First-principles data

* intermediate of H2O2-mediated oxidation of the Si–Ge bond of Si(GeH3)(OH)F–GeH3, a cluster model of SiGe, in water, 3 further explicit waters, etchant at 1 mol/L, multistep oxidation; at this point: adduct: B3LYP-D4/C-PCM Si–Ge distance to the leaving group 2.414 Å
* first transition structure for solution-phase (water) oxidation of the Si–Ge linkage of SiH2(GeH3)–GeH3, a cluster model of SiGe, by HO2⁻, 1 further explicit water, etchant at 1 mol/L, multistep oxidation; at this point: Si-O forms: B3LYP-D4/C-PCM Si–Ge distance to the leaving group 2.384 Å, imaginary frequency magnitude 66 cm⁻¹, length of the forming Si–O bond 2.536 Å, ∠(incoming group···central atom–leaving group) 76 degrees
* second intermediate (Int2) for OH⁻ attack on Si(OH)F2-GeH3 (a cluster representing SiGe) leading to Si–Ge bond rupture in water, 3 further explicit waters, etchant at 1 mol/L, associative path; at this point: with the bond broken and a new group on the center: B3LYP-D4/C-PCM Si–Ge distance to the leaving group 4.200 Å
* first intermediate in the cleavage of the Si–Ge bond of the SiGe cluster model Si(OH)2F-GeH3 by HF2⁻ in water, 3 further explicit waters, etchant at 1 mol/L, associative path; at this point: adduct: B3LYP-D4/C-PCM Si–Ge distance to the leaving group 2.400 Å
* intermediate in the aqueous cleavage of the Si-Ge bond of SiH2-Ge on an edge of a ten-atom cage cut from silicon and capped with H, as on a (100) face, with Si elsewhere (a cluster model of SiGe) by OH⁻, 3 further explicit waters, etchant at 1 mol/L, direct path with no adduct; at this point: with the bond broken and a new group on the center: B3LYP-D4/C-PCM Si–Ge distance to the leaving group 4.270 Å, new Si–O bond length 1.670 Å, angle between the newly formed bond and the leaving-group bond 43 degrees